Computed values

## amorphous InGaZnO4 with a low mass density of 5.24 g cm⁻³, O atom (bonded to 2 In and 1 Zn; 3.52 Å from the defect) at an O vacancy holding two H (charge +2; as one H on metal and a hydroxyl; the missing O was bonded to 2 Ga and 1 Zn; nearest metals Ga at 1.9 Å, Ga at 1.9 Å, Zn at 2.6 Å, In at 3.6 Å and Ga at 3.8 Å)
LAK on r2SCAN geometries results
remark: such values missed their lab check; a learned potential made the glass
electric quadrupole coupling constant C_Q of the O-17 nucleus: 3.65 MHz